DD-PBE0 on HSE06 geometries gives magnesium at the zirconium position in monoclinic zirconium dioxide in #14 (charge -1, spin 1/2, about C1 symmetry, nucleus: O with 1 Mg at 2.18 Å and 2 Zr at 2.20 to 2.25 Å, with the most spin) (remark: this charge is never the stable one) an isotropic ¹⁷O hyperfine coupling a of -40.4 MHz, an axial ¹⁷O hyperfine coupling b (A∥ = a + 2b) of -126 MHz, a quadrupole coupling eQVzz/h of ¹⁷O of -15.0 MHz and a net spin on the atom (in its Voronoi cell) of 0.863 electrons.
r²SCAN on HSE06 geometries gives an oxygen monovacancy neighboring an aluminum monovacancy in theta-aluminum oxide in #12 (charge -2, spin 1/2, on the Al site with 4 O at a mean 1.77 Å and the O site with 3 Al at a mean 1.83 Å, about Cs symmetry, nucleus: O with 3 Al at 1.75 to 1.85 Å, 1.85 Å from the atom with the most spin, mean of 2 alike) (remark: in a test radical the isotropic part was over 25% off the all-electron value) an isotropic ¹⁷O hyperfine coupling a of -37.5 MHz and an axial ¹⁷O hyperfine coupling b (A∥ = a + 2b) of -3.52 MHz.
DD-PBE0 on HSE06 geometries predicts that magnesium at the titanium position in rutile titania (charge -1, spin 1/2, about Cs symmetry, nucleus: O with 3 Ti at 1.93 to 2.01 Å, 2.76 Å from the atom with the most spin, mean of 2 alike) (remark: this charge is never the stable one) has an isotropic ¹⁷O hyperfine coupling a of -2.90 MHz, an axial ¹⁷O hyperfine coupling b (A∥ = a + 2b) of -4.10 MHz, a quadrupole coupling eQVzz/h of ¹⁷O of 1.53 MHz and a net spin on the atom (in its Voronoi cell) of 0.022 electrons.
PBEsol on HSE06 geometries gives gold at the silicon position in α-quartz silicon dioxide in #154 (charge 0, spin 1/2, about C1 symmetry, nucleus: O with 2 Si at 1.61 to 1.62 Å, 6.05 Å from the atom with the most spin) an isotropic ¹⁷O hyperfine coupling a of -0.11 MHz, an axial ¹⁷O hyperfine coupling b (A∥ = a + 2b) of -5.60 MHz, a quadrupole coupling eQVzz/h of ¹⁷O of -4.49 MHz and a net spin on the atom (in its Voronoi cell) of 0.033 electrons.
HSE06 gives Mn on Ga's site in beta-Ga2O3 in C2/m (charge +1, spin 3/2, on the Ga site with 6 O at a mean 2.00 Å, about Cs symmetry, nucleus: O with 2 Ga at 1.87 Å and 1 Mn at 1.89 Å, 1.89 Å from the atom with the most spin) an isotropic ¹⁷O hyperfine coupling a of 1.29 MHz, an axial ¹⁷O hyperfine coupling b (A∥ = a + 2b) of 2.77 MHz, a quadrupole coupling eQVzz/h of ¹⁷O of 7.00 MHz, a field-gradient asymmetry η of 0.40, a net spin on the atom (in its Voronoi cell) of 0.021 electrons and a net s spin on the atom (in its PAW sphere) of -0.001 electrons.
DD-PBE0 on HSE06 geometries gives B on Si's site next to a vacancy of N in Si2N2O in Cmc21 (charge -1, spin 1/2, about C1 symmetry, nucleus: O with 1 B at 1.42 Å and 1 Si at 1.62 Å, 1.42 Å from the atom with the most spin) (remark: this charge is never the stable one) an isotropic ¹⁷O hyperfine coupling a of -55.7 MHz, an axial ¹⁷O hyperfine coupling b (A∥ = a + 2b) of -4.19 MHz, a quadrupole coupling eQVzz/h of ¹⁷O of -6.56 MHz and a net spin on the atom (in its Voronoi cell) of 0.036 electrons.
HSE06 predicts that P on O's site in InGaZnO4 in P2/m (Ga and Zn ordered in rows, charge +2, spin 1/2, on the O site with 2 Ga and 2 Zn at a mean 2.03 Å, about C1 symmetry, nucleus: O with 1 Ga at 1.96 Å and 3 In at 2.18 to 2.33 Å, 2.77 Å from the atom with the most spin) (remark: this charge is never the stable one) has an isotropic ¹⁷O hyperfine coupling a of -9.68 MHz, an axial ¹⁷O hyperfine coupling b (A∥ = a + 2b) of -6.27 MHz, a quadrupole coupling eQVzz/h of ¹⁷O of -1.67 MHz, a field-gradient asymmetry η of 0.85, a net spin on the atom (in its Voronoi cell) of 0.036 electrons and a net s spin on the atom (in its PAW sphere) of 0.001 electrons.
PBEsol on HSE06 geometries predicts that Au on Zn's site in wurtzite ZnO in P63mc (charge 0, spin 1/2, about Cs symmetry, nucleus: O with 4 Zn at 1.97 to 2.00 Å, 5.31 Å from the atom with the most spin) (remark: rough, as it's sensitive to the k-mesh) has an isotropic ¹⁷O hyperfine coupling a of -7.84 MHz and an axial ¹⁷O hyperfine coupling b (A∥ = a + 2b) of -1.83 MHz.
HSE06 predicts that an oxygen monovacancy neighboring an oxygen monovacancy in α-quartz germania in #152 (charge -1, spin 1/2, about C2 symmetry, nucleus: O with 2 Ge at 1.73 to 1.75 Å, 3.57 Å from the atom with the most spin, mean of 2 alike) has an isotropic ¹⁷O hyperfine coupling a of -6.19 MHz, an axial ¹⁷O hyperfine coupling b (A∥ = a + 2b) of -0.30 MHz, a quadrupole coupling eQVzz/h of ¹⁷O of -7.64 MHz, a field-gradient asymmetry η of 0.56, a net spin on the atom (in its Voronoi cell) of 0.005 electrons and a net s spin on the atom (in its PAW sphere) of 0.001 electrons.
r²SCAN on HSE06 geometries predicts that an interstitial titanium atom in monoclinic hafnia in #14 (charge +1, spin 1/2, about Ci symmetry, nucleus: O with 4 Hf at 2.15 to 2.29 Å, 3.13 Å from the atom with the most spin, mean of 2 alike) (remark: in a test radical the isotropic part was over 25% off the all-electron value) has an isotropic ¹⁷O hyperfine coupling a of -13.0 MHz and an axial ¹⁷O hyperfine coupling b (A∥ = a + 2b) of -3.54 MHz.
PBEsol on HSE06 geometries predicts that iron at the hafnium position in ordered Hf0.5Zr0.5O2 in #7 (polar orthorhombic phase, Hf and Zr in alternate (001) planes, charge +2, spin 2, about C1 symmetry, nucleus: O with 1 Fe at 1.88 Å, 1 Hf at 2.16 Å and 1 Zr at 2.33 Å, 1.88 Å from the atom with the most spin) (remark: a lower, rearranged state exists; the ground state is unsure) has an isotropic ¹⁷O hyperfine coupling a of -8.86 MHz, an axial ¹⁷O hyperfine coupling b (A∥ = a + 2b) of -17.0 MHz and a net spin on the atom (in its Voronoi cell) of 0.417 electrons.
HSE06 gives a vacancy of Mg next to a vacancy of O in MgO in Fm-3m (charge -1, spin 1/2, about C4v symmetry, nucleus: O with 5 Mg at 1.99 to 2.06 Å, 4.81 Å from the atom with the most spin, mean of 4 alike) an isotropic ¹⁷O hyperfine coupling a of -8.03 MHz, an axial ¹⁷O hyperfine coupling b (A∥ = a + 2b) of -1.61 MHz, a quadrupole coupling eQVzz/h of ¹⁷O of 1.30 MHz, a field-gradient asymmetry η of 0.29, a net spin on the atom (in its Voronoi cell) of 0.013 electrons and a net s spin on the atom (in its PAW sphere) of 0.001 electrons.
r²SCAN on HSE06 geometries predicts that an yttrium monovacancy in cubic yttria in #206 (charge 0, spin 1/2, on the Y site with 6 O at a mean 2.28 Å, about C2 symmetry, nucleus: O with 4 Y at 2.29 to 2.31 Å, 2.87 Å from the atom with the most spin, mean of 2 alike) (remark: in a test radical the isotropic part was over 25% off the all-electron value) has an isotropic ¹⁷O hyperfine coupling a of -4.91 MHz and an axial ¹⁷O hyperfine coupling b (A∥ = a + 2b) of -4.27 MHz.